Calculated properties

[B3LYP-D4/C-PCM with no outer waters] aqueous-phase [Sb(OH)5(H2O)], octahedral structure, 2S + 1 = 1: O-H bond length of the most positive H = 0.975 Å, zero-point energy = 239.3 kJ/mol, coordination number of Sb = 6
[harmonic transition-state theory on r²SCAN+rVV10//rev-vdW-DF2] elementary step *CH3CH2C → *CH3CHC + *H over Sc/Si-terminated ScSi(010) (lattice parameters ordered c < a < b) (remark: the same calculation in rev-vdW-DF2 missed its lab check on barriers): log10 of the backward rate constant in s⁻¹ (300 °C, per site at unit coverages) = 5.4